Calculated properties

Task: estimate the DFT-r2SCAN result for GaAlAs2 in the P-4m2 structure with 3.12% substitution of Ga by Zn (3.4×10²⁰ cm⁻³) (neutral dopants arranged periodically in an ordered alloy, fixed undoped r2SCAN cell, without spin-orbit interaction) (remark: not checked against measurements).
Answer: hole Fermi energy (Ev − EF) with the acceptors replaced by host atoms and their holes compensated by jellium 0.121 eV

Task: estimate the DFT-r2SCAN result for an O atom (bonded to 1 In and 2 Ga; 2.99 Å from the defect) at an O vacancy (charge 0; the missing O was bonded to 3 In and 1 Ga; nearest metals Ga at 1.8 Å, In at 2.0 Å, In at 2.0 Å, In at 2.8 Å and In at 3.6 Å) in amorphous indium gallium oxide with an atomic In:Ga ratio of 1:2 (remark: such values missed their lab check; a learned potential made the glass).
Answer: NQCC C_Q for ¹⁷O 3.99 MHz and electric-field-gradient (EFG) asymmetry η 0.65

Q: What does optB88-vdW//rev-vdW-DF2 give for Al(CH3)2 adsorbed on Al-terminated RuAl(100) precovered with 1.9 dmbd per nm² (1.61 nm² cell, dmbd: 2,3-dimethylbutadiene) (remark: the same calculation in rev-vdW-DF2 missed its lab check on clean surfaces; the program warned about an electronic state)?
A: The ΔEf (vs. Al(s), CH4(g), H2(g)) is 0.51 eV.

Q: What does DFT-HSE06 give for the selenium–platinum complex (SeSi–PtSi) in Si (M_tot = 1 μ_B at q = +1, M_tot = 2 μ_B at q = 0) (remark: the spin is unsure)?
A: The mass-weighted structural difference ΔQ = (Σ mi ΔR_i²)^½ between charge states +1 and 0 is 1.58 amu^½ Å and the maximum ionic displacement between the +1 and 0 charge states is 0.09 Å.

Q: What does HSE06 on r²SCAN+rVV10 geometries give for polar orthorhombic ZrO2 (space group 29) with cation-site Gd at 12.5% and compensating O vacancies on 3.12% of the O sublattice ((111) epitaxial film, biaxial strain of 0%, alloy modelled by one Zr28Gd4O62 SQS, spatially uniform switching via a tetragonal structure) (remark: not checked against measurements; a more distorted form of the stress-free polar phase is lower; the reversed state isn't stable)?
A: The Eb to reach the tetragonal phase is 7.1 meV per formula unit.

Task: estimate the r²SCAN+rVV10 result for a single Mg atom adsorbed on Ag(111).
Answer: minimum adatom–Ag distance at the TS of the lowest-barrier hop 2.63 Å, hTS of the easiest hop (zero at the clean surface's outermost atom) 2.08 Å, Bader charge in the transition state (TS) of the easiest hop 0.96 e and absolute Hirshfeld spin moment of the adatom at the saddle point of the easiest hop 0.00 μB

Q: What does PBEsol ΔSCF on r²SCAN+rVV10 geometries give for an N atom (in C2H6N; bonded to 2 C, and to 2 Ti of the surface) of the adsorbed product of the step Hf(NMe2)3* → Hf(NMe2)2* + NMe2* (earlier: Hf(NMe2)4 dissociates at its bond to NMe2) on bare TiN(100) (coverage 0.86 per nm²) (remark: not checked against measurements; the program warned about the relaxation's electronic state; the product may have lower forms)?
A: The N 1s CLS (reference: N bonded to 2 C and Hf in gaseous Hf(NMe2)4, adsorbate-free surface WF added) is -2.26 eV.

Q: What does DD-r²SCAN give for Au on Mg's site in MgO (Fm-3m) (net spin 0 μB at charge +3 and 1 μB at charge +2) (remark: such values missed their lab check)?
A: The vertical PL energy, conduction band electron captured by the defect at q = +3 is 5.25 eV and the optical ionization energy (vertical) for hole detrapping from charge +3 is 3.37 eV.